An O atom (bonded to 1 In, 1 Ga and 1 Zn; 2.44 Å from the defect) at interstitial H (charge -1; as a hydroxyl; nearest metals In at 2.5 Å, In at 2.7 Å, Zn at 2.7 Å, In at 2.7 Å and In at 2.9 Å) in amorphous InGaZnO4 of low density (5.53 g/cm³) was studied in r²SCAN (remark: not checked against measurements; a learned potential made the glass; metals trap two of the electrons, and in HSE06 such forms are almost never as stable as charge +1; includes a lasting rearrangement of the glass; without the cell's charged background, about 0.2 eV higher per unit of positive charge; with the core hole its sign may differ), where its initial-state oxygen 1s core-electron binding energy minus its mean value in the film without defects equals -0.26 eV and its defect-induced initial-state shift in the O 1s binding energy of the same atom equals -0.08 eV.
Within r²SCAN, an O atom (bonded to 2 In, 1 Ga and 2 Zn; to 2 In, 1 Ga and 1 Zn without the defect; 2.86 Å from the defect) at interstitial H (charge -1; as H on metal; nearest metals Ga at 1.6 Å, Zn at 2.1 Å, In at 3.1 Å, Zn at 3.2 Å and In at 3.3 Å) in amorphous indium gallium zinc oxide with an atomic ratio of In:Ga:Zn = 3:1:2 (remark: not checked against measurements; a learned potential made the glass; usually not the lowest form at this charge; includes a lasting rearrangement of the glass; without the cell's charged background, about 0.2 eV higher per unit of positive charge; with the core hole its sign may differ) is found to have an initial-state oxygen 1s core-electron binding energy minus its mean value in the film without defects of 0.24 eV and a defect-induced initial-state shift in the O 1s binding energy of the same atom of -0.15 eV.
An O atom (bonded to 2 Ga and 2 Zn; 3.48 Å from the defect) at interstitial H (charge -1; as a hydroxyl; nearest metals Zn at 2.5 Å, In at 2.6 Å, Ga at 2.6 Å, Zn at 2.6 Å and Zn at 2.7 Å) in amorphous In-Ga-Zn oxide (In:Ga:Zn = 2:1:2) was studied in r²SCAN (remark: not checked against measurements; a learned potential made the glass; it may ionize in a larger cell; metals trap two of the electrons, and in HSE06 such forms are almost never as stable as charge +1; without the cell's charged background, about 0.2 eV higher per unit of positive charge; with the core hole its sign may differ), where its initial-state oxygen 1s core-electron binding energy minus its mean value in the film without defects equals 0.68 eV and its defect-induced initial-state shift in the O 1s binding energy of the same atom equals 0.52 eV.
An O atom (bonded to 2 Ga and 2 Zn; 3.05 Å from the defect) at interstitial H (charge -1; as a hydroxyl; nearest metals Ga at 2.3 Å, Zn at 2.4 Å, Ga at 2.7 Å, Ga at 2.8 Å and Zn at 2.9 Å) in non-crystalline Ga-Zn oxide of metal composition Ga:Zn = 1:2 was studied in r²SCAN (remark: not checked against measurements; a learned potential made the glass; metals trap two of the electrons, and in HSE06 such forms are almost never as stable as charge +1; without the cell's charged background, about 0.2 eV higher per unit of positive charge; with the core hole its sign may differ), where its initial-state oxygen 1s core-electron binding energy minus its mean value in the film without defects equals 0.12 eV and its defect-induced initial-state shift in the O 1s binding energy of the same atom equals 0.10 eV.
Within r²SCAN, an O atom (bonded to 3 In and 1 Ga; 2.99 Å from the defect) at an O vacancy (charge 0; the missing O was bonded to 3 In and 1 Zn; nearest metals Zn at 1.7 Å, In at 2.1 Å, In at 2.1 Å, In at 2.6 Å and In at 3.5 Å) in amorphous indium gallium zinc oxide with an atomic ratio of In:Ga:Zn = 2:1:1 (remark: not checked against measurements; a learned potential made the glass; with the core hole its sign may differ) is found to have an initial-state oxygen 1s core-electron binding energy minus its mean value in the film without defects of -0.16 eV and a defect-induced initial-state shift in the O 1s binding energy of the same atom of 0.04 eV.